Relaxed structures from a DFT study of Al on Hf's site near the interface of amorphous HfO2 on amorphous Al2O3

They can include metastable forms and reference structures, such as a clean host or a free molecule. Learned potentials proposed many of the starting structures, and made any amorphous part.

A periodic cell (Al53Hf39O158, charge -1), relaxed in r2SCAN:
250
Lattice="11 0 0 0 11 0 0 0 23.3476" pbc="T T T"
Al 7.734 5.705 0.018
Al 3.288 7.36 0.005
O 0.755 4.618 0.125
Hf 10.976 6.719 0.139
Hf 4.762 2.322 0.435
O 2.423 0.178 0.647
O 9.731 3.045 0.559
O 3.683 5.618 0.587
O 6.969 7.231 0.624
Hf 8.227 1.808 0.818
Al 1.168 9.845 0.784
O 1.632 8.1 1.026
Hf 4.418 10.064 0.991
Hf 7.942 8.93 1.118
O 9.861 8.14 1.205
O 4.337 7.911 1.439
O 8.55 10.951 1.514
O 7.427 4.998 1.629
O 1.045 2.016 1.698
O 5.051 3.817 1.92
Hf 5.326 5.909 1.869
O 6.238 9.854 1.864
O 4.42 1.218 2.021
O 10.115 5.617 2.04
Hf 0.056 3.839 2.158
O 0.702 10.083 2.507
O 7.081 1.803 2.621
Hf 2.359 0.829 2.835
O 3.368 10.025 2.75
O 1.649 4.454 3.06
Hf 2.867 8.069 3.09
Hf 10.604 8.441 3.12
O 8.379 9.062 3.205
Hf 8.443 5.291 3.331
O 3.883 6.339 3.37
Hf 7.335 10.918 3.39
O 6.578 6.499 3.522
Hf 5.311 2.69 3.64
O 9.546 3.492 3.557
O 1.125 7.247 3.557
O 3.517 1.888 4.182
O 9.402 7.007 4.197
O 7.074 3.982 4.353
O 8.953 0.566 4.499
O 1.27 0.962 4.524
O 4.513 4.268 4.6
Hf 2.611 5.183 4.608
Hf 7.442 7.952 4.758
O 6.334 9.769 4.781
Hf 8.386 2.522 5.044
O 3.171 8.515 5.002
O 10.756 9.157 5.023
O 6.438 1.562 5.135
Hf 10.762 0.117 5.48
O 1.91 3.546 5.595
Hf 5.708 5.573 5.649
O 7.737 6.064 5.772
O 5.736 7.597 5.901
O 1.31 6.105 6.007
Hf 4.616 9.293 6.033
O 4.155 0.272 6.092
Hf 2.617 1.656 6.131
O 10.04 5.098 6.123
Hf 10.494 7.213 6.08
O 10.275 2.1 6.19
O 8.562 8.611 6.257
O 3.8 5.861 6.49
O 1.406 0.025 6.849
O 8.086 3.184 6.909
O 4.336 2.835 6.997
Hf 0.615 4.151 7.004
Hf 5.641 1.254 7.167
O 0.892 8.222 7.333
O 9.884 10.645 7.41
O 7.711 0.836 7.495
O 6.267 5.021 7.534
Hf 8.41 5.118 7.49
Hf 2.534 6.974 7.641
Hf 7.9 9.85 7.593
O 5.856 10.136 7.703
O 1.575 2.448 7.846
O 9.583 6.925 7.868
O 3.682 8.707 7.855
Hf 9.409 1.807 8.075
O 10.055 3.816 8.42
O 1.478 5.358 8.391
Hf 0.627 9.949 8.368
Hf 4.864 4.043 8.616
O 3.835 0.807 8.664
O 5.983 2.36 8.919
O 4.101 5.908 9.301
O 10.978 0.83 9.377
O 8.385 9.254 9.379
Hf 4.263 9.947 9.421
O 8.361 5.483 9.547
Hf 2.188 1.673 9.619
O 3.169 3.526 9.686
O 2.106 10.348 9.756
O 2.217 7.322 9.94
Hf 9.425 7.334 9.866
O 10.978 8.685 9.928
O 8.838 2.185 9.991
O 5.782 8.458 10.011
Hf 2.165 5.244 10.286
O 5.842 10.951 10.424
O 0.777 3.779 10.548
Hf 9.57 4.05 10.512
O 5.605 3.992 10.782
Hf 5.585 1.902 10.871
Hf 4.52 7.144 10.86
O 10.53 6.044 11.002
Hf 7.23 9.601 11.067
O 3.632 8.967 11.236
Hf 10.175 0.841 11.294
O 3.704 1.501 11.25
Hf 1.514 8.892 11.354
O 8.364 7.864 11.494
O 1.269 1.441 11.594
O 8.232 0.269 11.764
O 8.235 4.425 12.037
Al 6.504 4.756 12.044
O 3.202 5.941 12.005
O 6.126 6.497 12.017
O 10.152 2.696 12.111
O 10.961 10.108 12.101
Al 0.86 3.172 12.221
Al 2.728 1.199 12.73
O 6.45 2.062 12.697
Al 10.741 6.265 12.765
O 1.109 7.443 12.832
Al 7.474 7.319 12.971
O 6.824 9.085 13.001
O 0.635 4.766 13.093
O 2.116 10.434 13.196
Al 8.104 1.315 13.325
O 2.234 2.902 13.355
O 9.061 6.321 13.552
Al 2.737 6.592 13.626
O 4.226 0.63 13.661
O 9.81 0.714 13.678
O 6.572 4.589 13.835
Al 0.326 10.648 13.866
Al 8.36 4.521 13.954
O 3.533 8.18 13.992
Al 5.611 1.526 14.202
O 8.616 2.788 14.29
Al 3.559 9.996 14.257
O 7.013 0.457 14.524
O 4.364 5.86 14.486
Al 1.522 4.057 14.674
O 6.75 7.278 14.73
Al 6.831 9.696 14.672
O 0.864 1.171 14.877
Al 10.21 2.086 14.907
Al 4.894 7.524 15.017
Al 5.386 4.604 15.118
O 1.942 5.809 15.064
O 10.82 9.603 15.203
O 10.829 3.772 15.317
O 5.174 9.479 15.29
O 5.218 2.808 15.365
O 8.229 9.147 15.609
O 8.416 5.166 15.777
O 3.031 10.745 15.779
Al 8.211 7.26 15.869
Al 2.186 1.299 16.046
O 2.394 3.159 15.987
O 9.988 7.037 16.178
O 9.646 1.178 16.318
Al 10.231 5.128 16.416
Al 9.33 10.379 16.354
Al 0.058 8.417 16.494
O 4.335 7.361 16.686
Al 2.244 6.208 16.806
O 5.866 4.85 16.866
Al 4.353 10.265 16.993
Al 5.496 2.386 17.137
O 1.626 7.879 17.143
O 5.26 0.721 17.208
Al 7.651 4.573 17.311
O 0.711 5.438 17.328
O 7.247 2.782 17.361
O 7.37 7.14 17.465
Al 8.532 1.61 17.585
O 10.371 9.671 17.632
O 8.03 10.932 17.611
O 2.479 1.519 17.753
Al 2.545 3.354 17.785
Al 5.641 7.62 17.811
O 9.566 4.25 17.88
O 3.2 5.153 17.87
O 5.583 9.342 18.052
O 2.973 10.049 18.201
O 4.407 3.144 18.395
Al 4.911 4.957 18.438
Al 2.136 8.63 18.673
Al 6.966 10.18 18.754
O 1.169 3.511 18.953
Al 0.154 5.021 19.014
O 7.627 5.05 19.046
O 9.193 1.982 19.151
O 5.353 6.561 19.155
Al 8.046 6.879 19.214
Al 2.723 0.503 19.262
O 9.792 6.661 19.261
Al 10.731 10.333 19.257
O 7.817 8.791 19.485
O 0.892 0.594 19.589
Al 8.848 3.776 19.578
O 0.677 8.906 19.65
O 1.179 6.215 19.914
O 3.106 7.939 19.93
O 6.796 0.435 20.083
Al 1 2.285 20.228
O 2.759 2.01 20.304
O 5.354 4.425 20.251
Al 10.951 7.436 20.296
Al 3.967 3.238 20.448
O 9.511 10.704 20.446
O 3.866 10.69 20.485
Al 8.363 1.224 20.58
O 10.289 4.188 20.552
Al 2.714 6.365 20.806
O 7.879 2.991 20.863
Al 5.739 6.079 20.97
O 7.323 6.919 20.958
Al 4.084 8.92 21.088
Al 5.364 0.3 21.243
O 2.99 4.585 21.188
Al 7.353 8.659 21.189
O 5.786 9.385 21.342
O 5.095 2.254 21.434
Al 6.429 3.473 21.628
O 4.361 6.964 21.693
O 10.56 7.793 21.929
O 0.511 2.38 21.963
Al 9.633 10.504 22.205
O 8.625 0.974 22.347
Al 10.386 3.891 22.393
O 6.378 5.072 22.4
O 1.926 6.538 22.431
O 8.329 9.315 22.5
O 3.439 9.08 22.741
O 9.381 5.457 22.782
O 5.221 0.392 23.033
Al 2.511 4.667 22.953
O 0.148 10.689 23.004
Al 1.456 1.619 23.333
O 6.7 2.714 23.291
O 2.886 2.875 23.258

A periodic cell (Al53Hf39O158, charge +2, net moment 1 μB), relaxed in r2SCAN:
250
Lattice="11 0 0 0 11 0 0 0 23.3476" pbc="T T T"
O 0.796 4.634 0.127
Al 7.734 5.703 0.114
Hf 0.113 6.797 0.147
Hf 4.749 2.296 0.434
O 9.742 3.035 0.547
O 3.734 5.59 0.544
O 2.449 0.16 0.661
O 6.993 7.234 0.656
Hf 8.221 1.804 0.828
Al 1.166 9.867 0.787
O 1.66 8.14 0.962
Hf 4.429 10.052 0.999
Hf 7.964 8.933 1.094
O 9.914 8.191 1.187
O 4.333 7.886 1.458
O 8.57 10.954 1.525
O 1.043 1.996 1.693
O 7.399 4.976 1.695
O 6.259 9.855 1.837
O 5.021 3.787 1.936
O 10.052 5.615 1.909
Hf 5.276 5.87 1.905
O 4.431 1.194 2.035
Hf 0.055 3.742 2.151
O 0.717 10.109 2.508
O 7.089 1.798 2.64
Hf 2.369 0.79 2.849
O 3.386 9.998 2.786
O 1.555 4.492 3.064
Hf 2.834 8.051 3.083
Hf 10.556 8.521 3.128
O 8.36 9.043 3.201
Hf 8.349 5.26 3.433
O 3.815 6.297 3.351
O 1.048 7.272 3.428
Hf 7.319 10.904 3.383
Hf 5.298 2.654 3.644
O 9.533 3.505 3.56
O 6.509 6.462 3.571
O 9.398 6.963 4.139
O 3.501 1.876 4.189
O 7.045 3.947 4.392
O 8.945 0.537 4.507
O 1.265 0.937 4.536
O 4.507 4.248 4.595
Hf 2.604 5.135 4.617
Hf 7.397 7.949 4.749
O 6.28 9.736 4.737
O 3.128 8.423 5.03
O 10.738 9.151 5.041
O 6.433 1.523 5.148
Hf 8.375 2.482 5.057
Hf 10.749 0.108 5.496
O 1.872 3.514 5.583
Hf 5.694 5.556 5.649
O 7.739 6.027 5.733
O 1.288 6.113 5.941
O 5.72 7.579 5.928
Hf 4.586 9.278 6.009
O 4.141 0.256 6.097
Hf 2.606 1.639 6.136
O 10.018 5.086 6.137
Hf 10.438 7.203 6.076
O 10.256 2.087 6.201
O 8.536 8.598 6.232
O 3.775 5.794 6.488
O 1.407 0.004 6.867
O 8.057 3.154 6.917
O 4.318 2.828 6.995
Hf 0.582 4.119 6.999
Hf 5.627 1.237 7.18
O 0.824 8.21 7.317
O 9.879 10.625 7.418
O 7.689 0.8 7.546
Hf 8.388 5.092 7.502
Hf 2.495 6.974 7.534
O 6.25 5.053 7.557
Hf 7.896 9.814 7.615
O 5.841 10.097 7.694
O 1.563 2.433 7.85
O 3.634 8.695 7.835
O 9.517 6.921 7.866
Hf 9.391 1.778 8.09
O 10.028 3.796 8.423
O 1.43 5.383 8.353
Hf 0.642 9.943 8.367
Hf 4.808 4.064 8.587
O 3.845 0.788 8.679
O 5.951 2.402 8.906
O 3.947 6.024 9.287
O 10.971 0.799 9.385
O 8.433 9.251 9.403
Hf 4.274 9.903 9.398
Hf 2.183 1.666 9.627
O 8.351 5.464 9.569
O 3.131 3.572 9.667
O 2.111 10.345 9.785
Hf 9.394 7.286 9.874
O 1.922 7.42 9.855
O 8.834 2.162 10.008
O 5.831 8.437 10.003
O 0.017 8.605 9.966
Hf 2.071 5.246 10.259
O 5.822 10.937 10.449
O 0.769 3.727 10.531
Hf 9.563 4.022 10.521
Hf 5.572 1.908 10.843
O 5.562 4.041 10.773
Hf 4.666 7.062 10.879
O 10.561 6.004 10.984
O 3.621 8.803 11.142
Hf 7.25 9.611 11.082
O 3.689 1.553 11.239
Hf 10.165 0.849 11.302
Hf 1.51 8.943 11.427
O 8.392 7.864 11.513
O 1.264 1.428 11.606
O 8.225 0.276 11.78
O 3.14 6.03 11.914
O 6.199 6.448 12.048
O 10.157 2.697 12.13
O 8.245 4.396 12.053
Al 6.515 4.687 12.069
O 10.941 10.112 12.107
Al 0.87 3.16 12.226
Al 2.733 1.211 12.724
O 6.444 2.106 12.671
Al 10.743 6.258 12.756
O 1.086 7.458 12.843
Al 7.51 7.312 12.989
O 6.819 9.07 13.001
O 0.658 4.768 13.08
O 2.121 10.417 13.176
Al 8.102 1.33 13.33
O 2.25 2.908 13.356
O 4.237 0.614 13.611
O 9.077 6.302 13.557
Al 2.715 6.613 13.594
O 9.802 0.716 13.692
O 6.579 4.561 13.865
Al 0.318 10.666 13.874
Al 8.372 4.513 13.959
O 3.541 8.189 13.966
Al 5.598 1.54 14.161
O 8.616 2.788 14.308
Al 3.573 10.002 14.253
O 4.349 5.851 14.41
O 6.991 0.475 14.505
Al 1.525 4.073 14.669
O 6.76 7.264 14.734
Al 6.827 9.716 14.661
O 0.872 1.19 14.858
Al 10.212 2.098 14.91
Al 4.896 7.511 14.986
Al 5.331 4.58 15.082
O 1.938 5.83 15.055
O 10.831 9.626 15.216
O 10.819 3.805 15.328
O 5.176 9.475 15.293
O 5.181 2.779 15.368
O 8.235 9.169 15.589
O 8.446 5.159 15.787
O 3.067 10.792 15.761
Al 8.217 7.311 15.859
Al 2.189 1.323 16.035
O 2.381 3.185 15.991
O 9.991 7.069 16.171
O 9.67 1.2 16.335
Al 10.249 5.207 16.379
Al 9.347 10.394 16.35
Al 0.077 8.443 16.504
O 4.333 7.311 16.654
O 5.829 4.858 16.831
Al 2.257 6.227 16.793
Al 4.367 10.266 16.985
Al 5.478 2.358 17.138
O 1.637 7.887 17.147
Al 7.567 4.551 17.204
O 5.292 0.696 17.309
O 7.239 2.785 17.334
O 0.707 5.452 17.333
O 7.389 7.15 17.454
Al 8.518 1.602 17.576
O 10.377 9.681 17.643
O 8.023 10.937 17.578
O 2.481 1.538 17.743
Al 2.508 3.365 17.791
Al 5.639 7.599 17.779
O 3.17 5.154 17.88
O 9.579 4.324 17.958
O 5.582 9.309 18.039
O 2.988 10.06 18.177
O 4.41 3.158 18.393
Al 4.873 4.959 18.403
Al 2.173 8.639 18.67
Al 6.934 10.217 18.719
O 7.797 5.041 18.938
O 1.117 3.518 18.969
Al 0.189 5.086 19.047
O 9.203 1.995 19.137
O 5.392 6.521 19.117
Al 2.765 0.508 19.241
O 9.864 6.716 19.231
Al 8.139 7.021 19.151
Al 10.764 10.349 19.259
O 7.874 8.861 19.447
O 0.938 0.596 19.592
Al 8.915 3.729 19.644
O 0.73 8.936 19.661
O 1.24 6.243 19.915
O 3.174 7.944 19.901
O 6.813 0.461 20.062
Al 1.059 2.266 20.231
O 5.483 4.409 20.21
O 2.809 2.029 20.27
Al 0.018 7.467 20.295
Al 4.046 3.232 20.407
O 3.903 10.7 20.467
O 9.557 10.742 20.46
Al 8.377 1.213 20.581
O 10.276 4.304 20.618
Al 2.793 6.372 20.783
O 7.92 2.991 20.893
Al 5.812 6.078 20.945
O 7.385 6.934 20.851
Al 4.141 8.937 21.057
Al 5.394 0.311 21.24
O 3.081 4.588 21.151
Al 7.408 8.681 21.151
O 5.843 9.399 21.303
O 5.133 2.261 21.438
Al 6.468 3.474 21.659
O 4.435 6.958 21.665
O 0.524 2.397 21.942
O 10.605 7.777 21.926
Al 9.657 10.541 22.218
O 8.6 0.969 22.357
Al 10.444 3.896 22.419
O 6.473 5.098 22.376
O 2.001 6.538 22.407
O 8.384 9.307 22.479
O 3.529 9.069 22.721
Al 2.549 4.642 22.918
O 5.228 0.383 23.032
O 9.426 5.48 22.956
O 0.185 10.787 23.012
O 2.879 2.846 23.238
Al 1.435 1.563 23.312
O 6.692 2.733 23.324
Al 3.386 7.348 23.309

A periodic cell (Al53Hf39O158, charge -1), relaxed in r2SCAN:
250
Lattice="11 0 0 0 11 0 0 0 23.3476" pbc="T T T"
O 2.701 3.017 0.034
O 0.69 4.727 0.113
Al 7.717 5.713 0.063
Hf 10.991 6.852 0.176
Hf 4.528 2.203 0.423
O 9.623 3.134 0.508
O 3.812 5.608 0.504
O 2.756 0.64 0.579
O 6.853 7.196 0.662
Hf 8.07 1.952 0.791
Hf 4.292 10.097 0.966
Hf 7.799 8.871 1.099
O 9.653 8.082 1.209
O 8.833 0.121 1.497
O 4.225 7.971 1.477
Al 10.609 0.156 1.579
O 1.178 7.78 1.642
O 0.659 1.693 1.702
O 7.43 4.942 1.652
O 6.232 9.998 1.758
O 4.97 3.754 1.932
Hf 5.288 5.779 1.933
Hf 10.937 3.877 2.096
O 4.578 1.175 2.15
O 10.135 5.657 2.18
O 7.141 1.806 2.639
O 3.063 10.039 2.653
Hf 2.506 0.948 2.796
O 1.658 4.184 2.936
O 0.088 10.172 2.908
Hf 2.726 8.004 3.08
Hf 10.58 8.157 3.064
O 3.716 6.27 3.248
O 8.223 9.067 3.152
Hf 8.368 5.263 3.439
O 9.501 3.448 3.522
O 6.503 6.421 3.529
Hf 7.206 10.889 3.452
Hf 5.365 2.701 3.661
O 1.091 7.018 4.031
O 3.567 1.94 4.203
O 9.283 7 4.165
O 8.915 0.437 4.445
O 1.363 0.927 4.439
O 7.029 3.9 4.396
Hf 2.527 5.061 4.47
O 4.489 4.348 4.564
Hf 7.391 7.92 4.744
O 6.158 9.682 4.679
O 3.183 8.547 4.94
Hf 8.434 2.395 5.001
O 6.46 1.433 5.079
O 10.733 8.95 5.091
Hf 10.811 10.953 5.24
O 1.876 3.478 5.547
Hf 5.76 5.471 5.742
O 7.782 5.957 5.678
O 5.661 7.472 5.88
O 10.287 1.899 6.04
Hf 10.92 7.136 6.022
Hf 4.602 9.252 6.037
O 4.149 0.227 6.092
Hf 2.612 1.598 6.097
O 10.285 5.108 6.069
O 1.674 5.976 6.192
O 8.309 8.676 6.256
O 1.418 10.947 6.727
O 8.265 3.2 6.802
O 4.372 2.796 6.907
O 4.049 5.53 6.96
Hf 0.797 4.174 7.1
Hf 5.641 1.235 7.184
Hf 8.592 5.136 7.415
O 1.119 8.144 7.378
O 9.931 10.583 7.354
O 7.753 0.888 7.454
O 6.487 4.953 7.597
Hf 7.944 9.901 7.641
O 5.889 10.144 7.699
O 1.636 2.398 7.828
O 9.702 6.981 7.764
Hf 2.746 6.88 7.864
O 3.786 8.659 7.914
Hf 9.517 1.777 7.964
Hf 0.679 9.92 8.289
O 10.167 3.791 8.357
Hf 4.858 4.141 8.503
O 1.495 5.384 8.565
O 3.898 0.814 8.673
O 5.981 2.409 8.859
O 0.047 0.802 9.328
O 4.142 5.926 9.44
O 8.46 9.252 9.41
Hf 4.33 9.961 9.447
O 8.498 5.485 9.473
Hf 2.226 1.651 9.635
O 3.229 3.515 9.691
O 2.152 10.342 9.712
Hf 9.5 7.333 9.805
O 8.929 2.175 9.912
O 0.056 8.676 9.894
O 2.308 7.313 10.059
O 5.812 8.471 10.062
Hf 2.221 5.191 10.423
O 5.922 10.984 10.405
Hf 9.611 4.031 10.475
O 0.82 3.715 10.554
Hf 5.57 1.957 10.795
O 5.641 4.018 10.773
O 10.596 6.035 10.978
Hf 4.534 7.195 10.967
Hf 7.29 9.604 11.065
Hf 10.204 0.827 11.23
O 3.709 1.47 11.244
O 3.666 9.039 11.282
Hf 1.542 8.916 11.35
O 8.423 7.842 11.468
O 1.28 1.409 11.6
O 8.285 0.28 11.748
O 8.276 4.44 12.006
Al 6.541 4.765 12.029
O 6.168 6.511 12.047
O 10.15 2.665 12.099
O 3.252 5.93 12.095
O 10.971 10.109 12.097
Al 0.855 3.129 12.233
O 6.47 2.072 12.636
Al 2.746 1.192 12.732
Al 10.768 6.27 12.737
O 1.134 7.453 12.838
Al 7.534 7.33 12.959
O 6.897 9.095 13.003
O 0.664 4.759 13.066
O 2.121 10.451 13.227
Al 8.133 1.34 13.286
O 2.247 2.897 13.351
O 9.1 6.318 13.546
O 4.247 0.647 13.657
O 9.804 0.714 13.716
Al 2.741 6.627 13.665
O 6.592 4.592 13.824
Al 8.382 4.544 13.946
Al 0.322 10.67 13.864
O 3.56 8.206 13.998
Al 5.636 1.565 14.148
O 8.631 2.812 14.276
Al 3.582 10.027 14.268
O 7.027 0.496 14.498
O 4.374 5.882 14.526
Al 1.523 4.082 14.661
O 6.771 7.299 14.73
Al 6.85 9.737 14.658
O 0.865 1.206 14.876
Al 10.21 2.111 14.91
Al 4.919 7.547 15.025
Al 5.405 4.618 15.11
O 1.926 5.837 15.076
O 10.823 9.645 15.222
O 10.827 3.814 15.316
O 5.197 9.515 15.29
O 5.237 2.814 15.36
O 8.226 9.196 15.63
O 8.406 5.196 15.779
O 3.06 10.803 15.787
Al 8.203 7.311 15.879
Al 2.183 1.343 16.04
O 2.393 3.202 15.984
O 9.969 7.079 16.191
O 9.671 1.244 16.353
Al 10.212 5.163 16.419
Al 9.327 10.443 16.354
Al 0.033 8.461 16.511
O 4.323 7.409 16.686
Al 2.212 6.25 16.813
O 5.85 4.883 16.867
Al 4.35 10.309 17.01
Al 5.489 2.416 17.144
O 1.607 7.924 17.151
O 5.268 0.749 17.305
Al 7.634 4.631 17.323
O 7.235 2.835 17.389
O 0.677 5.5 17.352
O 7.359 7.183 17.471
O 8.023 0.01 17.603
Al 8.54 1.683 17.602
O 10.341 9.717 17.645
O 2.431 1.569 17.755
Al 2.502 3.405 17.784
Al 5.625 7.652 17.81
O 9.526 4.311 17.896
O 3.16 5.202 17.887
O 5.561 9.368 18.062
O 2.955 10.101 18.208
O 4.368 3.186 18.379
Al 4.873 4.99 18.423
Al 2.116 8.684 18.674
Al 6.926 10.267 18.719
O 1.115 3.579 18.956
Al 0.102 5.102 19.037
O 7.594 5.121 19.067
O 5.328 6.584 19.14
O 9.171 2.046 19.19
Al 8.052 6.963 19.202
Al 2.679 0.561 19.257
O 9.792 6.742 19.275
Al 10.688 10.38 19.271
O 7.836 8.898 19.451
O 0.849 0.643 19.587
Al 8.782 3.836 19.604
O 0.663 8.968 19.649
O 3.076 7.983 19.94
O 1.132 6.263 20.002
O 6.761 0.5 20.07
Al 0.932 2.339 20.208
O 2.689 2.072 20.305
O 5.296 4.453 20.257
Al 10.931 7.523 20.335
Al 3.891 3.303 20.453
O 3.812 10.755 20.492
O 9.512 10.781 20.508
Al 8.313 1.282 20.599
O 10.213 4.291 20.558
Al 2.687 6.428 20.839
O 7.801 3.035 20.886
Al 5.788 6.106 20.916
O 7.321 7.023 20.916
Al 7.347 8.758 21.143
Al 4.053 9.003 21.052
Al 5.333 0.347 21.228
O 2.932 4.652 21.224
O 5.759 9.437 21.268
O 4.981 2.281 21.442
Al 6.331 3.498 21.649
O 4.412 6.993 21.649
O 0.438 2.463 21.936
O 10.602 7.958 21.963
O 6.442 5.119 22.341
Al 9.585 10.592 22.262
O 8.485 1.014 22.371
Al 10.342 4.012 22.368
O 2.001 6.678 22.544
O 8.279 9.374 22.521
O 3.456 9.078 22.734
O 9.365 5.569 22.827
O 5.232 0.37 23.011
Al 2.467 4.758 22.991
O 0.035 0.016 23.203
Al 1.349 1.571 23.264
O 6.487 2.753 23.32
Al 3.563 7.328 23.253
